## Ti₂MnAu₂CoAl₂ (P4̄m2, no. 115)
N12 results
computed Eg: 0.00 eV

## BaAu₂AlGa (Pmm2, no. 25), +3.6% shear strain between [010] and [001]
SOGGA11 results
computed Eg: 0.00 eV

## silver tetracyanoborate (P4̄3m, no. 215)
DD-RSH-CAM results
computed Eg: 8.64 eV

## TiSnTaS₆ (P3m1, no. 156), +1% uniaxial strain along [11-20], other dimensions held
HSE06+D3(BJ) results
computed Eg: 0.00 eV

## C6H5ClN2O2 (Pc), at 1 GPa
HSE06+D3(BJ) results
computed Eg: 2.10 eV

## InGa4P5 (Cm)
revPBE0 results
computed Eg: 3.00 eV

## C₁₄H₁₂N₂S₄ (P1̄, no. 2), at 2 GPa
HSE06+D3(BJ) results
computed Eg: 1.63 eV

## Rb₂TiClBr₅ (I4mm, no. 107)
HSE06 hybrid DFT results
computed Eg: 2.73 eV

## Li₂BaCrO₄ (I4̄2m, no. 121), spins up-up-down-down
PBEsol+U results
computed Eg: 1.82 eV

## TaV5C4 (P4/m)
DFT (PBEsol) results
computed Eg: 0.00 eV

## Ba₃Sc₂Bi₄ (C2/m, no. 12), -1.5% biaxial strain in the (100) plane
GW (G0W0@PBE) results
computed Eg: 1.02 eV

## In₂Al₅Sb₆As (R3m, no. 160)
HSE06 hybrid DFT results
computed Eg: 0.60 eV

## RuFe₂ZnC (P4/mmm, no. 123), +2.4% uniaxial strain along [001]
PBEsol+SOC results
computed Eg: 0.00 eV

## VBSbO (P4/nmm, no. 129)
HSE06 hybrid DFT results
computed Eg: 0.00 eV

## RbPH (P1, no. 1)
HSE06 hybrid DFT results
computed Eg: 2.70 eV

## SnAu₂SbBi₂ (Cm, no. 8)
AM05 results
computed Eg: 0.00 eV

## CoIr₃ (Pm3̄m, no. 221), +2.4% biaxial strain in the (001) plane
SCAN+rVV10 results
computed Eg: 0.00 eV

## C₄H₁₀Se (P1, no. 1)
r²SCAN+D3(BJ) results
computed Eg: 3.94 eV

## TeAsI (P2₁/m, no. 11)
HSE06+D3 results
computed Eg: 1.31 eV

## VNi₂Pb (P2₁/m, no. 11)
DFT-LDA results
computed Eg: 0.00 eV

## rock salt gallium monotelluride (Fm3̄m, no. 225), +1% uniaxial strain along [110], other dimensions held
HSE06 hybrid DFT results
computed Eg: 0.00 eV
observed: unstrained GaTe (C2/m): band gap = 1.66 eV (298 K)

## ZrTiSe₃Te (Cm, no. 8), at 3 GPa
r²SCAN+rVV10 results
computed Eg: 0.00 eV

## WAu3 (Pmmn), -0.75% uniaxial strain along [010]
HSE12 results
computed Eg: 0.00 eV

## CdCu4In (F-43m)
r²SCAN-L results
computed Eg: 0.00 eV